ωB97X-D3(BJ) predicts that gaseous Ta(SiH3)Cl4⁻ (doublet, anion of: tetrachloro(silyl)tantalum) has a largest Cl-Ta-Si angle of 111 degrees.
r²SCAN+rVV10 gives an inhibitor layer of (dimethylamino)trimethylsilane (bound by SiMe3(NMe2) → SiC3H9* + C2H6N*) on amorphous HfO2 with no terminating surface groups (1.19 nm² cell) (remark: this method missed its lab check on layers' densities and losses; one more molecule would fit; one patch of a glass that a learned potential made; sensitive to the site) a reaction energy per added molecule (from 0 to 0.8 per nm²) of -2.20 eV and a reaction energy per added molecule (from 0.8 to 1.7 per nm²) of -1.24 eV.
a mean-field microkinetic model on rev-vdW-DF2 (worse than guessing on published processes) predicts that thermal ALD Rh on Rh(211), pulse sequence [RhCl(CO)2]2 → H2 (doses: 10 Pa for 2 s then 100 Pa for 10 s, with 5 s purges) (remark: this model missed its lab check; every site acts as a step edge in the model; the model has no sink for the precursor's carbon, so any that stays limits growth; self-limited growth) has a net Rh growth per cycle (100 °C) of 5.1 atoms/nm² and a net Rh growth per cycle (200 °C) of 5.9 atoms/nm².
B3LYP-D4/C-PCM with no outer waters predicts that aqueous [Ir(OH)2(H2O)4]⁺ (octahedral, singlet) has a highest harmonic wavenumber of 3784 cm-1.
CCSD(T)//ωB97X-D3(BJ) gives the CF2ClCF2 + Cl⁻ channel of DEA to gaseous CF2ClCF2Cl (parent molecule: 1,2-dichlorotetrafluoroethane) (remark: not checked against measurements) a thermochemical threshold energy at 0 K of 0.05 eV.
r²SCAN on HSE06 geometries predicts that a C_O center in ZrHfO4 [Pc, #7] (polar orthorhombic phase, Hf and Zr in alternate (001) planes, charge -1, spin 1/2, on the O site with 2 Hf and 2 Zr at a mean 2.19 Å, about C1 symmetry, nucleus: O with 2 Hf at 2.13 to 2.23 Å and 2 Zr at 2.17 to 2.28 Å, 2.55 Å from the atom with the most spin) (remark: this charge is never the stable one; in a test radical the isotropic part was over 25% off the all-electron value) has an isotropic ¹⁷O hyperfine coupling a of -25.7 MHz and an axial ¹⁷O hyperfine coupling b (A∥ = a + 2b) of -8.80 MHz.
DD-r²SCAN predicts that a Mg_Si center in α-quartz SiO2 [P3221, #154] (net spin 1 μB at charge -1 and 0 μB at charge -2) (remark: such values missed their lab check) has a vertical emission energy if radiative (electron capture at charge -1) of 4.00 eV, a vertical photoionization energy (electron release from charge -2) of 7.23 eV, a vertical emission energy if radiative (hole capture at charge -2) of 3.35 eV and a vertical photoionization energy (hole release from charge -1) of 6.58 eV.
CCSD(T)//ωB97X-D3(BJ) gives the gas-phase dissociative ionization e⁻ + Si(OH)2(OEt) → Si(OH)2 + OEt⁺ (rearranged) + 2 e⁻ (remark: not checked against measurements) a thermochemical threshold energy at 0 K of 9.17 eV.
LAK on r²SCAN geometries gives an O atom (neighbours Ga at 1.84 Å (which has 3 O), Zn at 2.01 Å (4 O), In at 2.23 Å (5 O), Ga at 2.31 Å (5 O); 2.82 Å from the defect) at an O vacancy (charge +1; the missing O was bonded to 2 Ga and 1 Zn; nearest metals Ga at 1.6 Å, Ga at 1.9 Å, Zn at 2.1 Å, Zn at 3.0 Å and In at 3.2 Å) in amorphous 2:1:2 indium-gallium-zinc oxide (remark: not checked against measurements; a learned potential made the glass; this form is never the stable one in HSE06) an isotropic ¹⁷O hyperfine coupling of -40.4 MHz, a principal ¹⁷O hyperfine value (smallest in size) of -30.1 MHz, a principal ¹⁷O hyperfine value (middle in size) of -30.5 MHz and a principal ¹⁷O hyperfine value (largest in size) of -60.5 MHz.
rev-vdW-DF2 predicts that the reaction Mo(CH2CHCH2)4* → Mo(CH2CHCH2)3(CH2CHCH)* + H* on Mo(110) (remark: this method puts whole depositions too far uphill) has a reaction energy (each species adsorbed separately) of -4.42 eV.
r²SCAN predicts that the Σ19 (116)[1-10] symmetric tilt grain boundary in diamond-cubic Si (remark: from thin grains and few k-points, so it can be tenths of an eV off; a lower structure may exist; may depend on the cell's size) has a highest occupied level relative to the bulk valence band maximum of -0.09 eV and a lowest empty level relative to the bulk conduction band minimum of -0.05 eV.
HISS gives a Ge_N center in GaN (net spin 0 μB at charge +5 and 1 μB at charge +4, in a metastable form at charge +5) (remark: it has rearranged away from the named sites; the same atoms are lower as another defect; one charge is never the lowest (negative U); an unsure charge correction; such values missed their lab check) a relaxation energy (charge +5, from the geometry of charge +4) of 0.70 eV, a Huang Rhys factor (charge +5, from the geometry of charge +4) of 22, an effective phonon energy (charge +5, along the +5/+4 configuration coordinate) of 28 meV, a relaxation energy (charge +4, from the geometry of charge +5) of 0.74 eV, a Huang Rhys factor (charge +4, from the geometry of charge +5) of 21 and an effective phonon energy (charge +4, along the +5/+4 configuration coordinate) of 30 meV.